Simulation summary

Q: What does r²SCAN+rVV10 give for a shorted capacitor of wurtzite Al0.67Sc0.33N (0001) between Ti-ended TiN(111) electrodes (8 cation planes thick, ordered alloy with zigzag chains of the rarer cation, rock-salt TiN strained to fit the film, abrupt single-domain model, with Nb in place of the metal of the electrode's first plane at its top interface, polarized away from the top interface, at the interface that the polarization points away from) (remark: not checked against measurements; the electrode is strained by up to 5.6%)?
A: The number of contacts per unit area between film N and electrode Nb atoms is 25.3 per nm², the minimum distance between N in the film and Nb in the electrode is 2.30 Å, the mean contact distance d(N_film–Nb_electrode) is 2.37 Å, the number of contacts per unit area between film Al and electrode Nb atoms is 14.5 per nm², the minimum distance between Al in the film and Nb in the electrode is 2.70 Å and the mean contact distance d(Al_film–Nb_electrode) is 2.92 Å.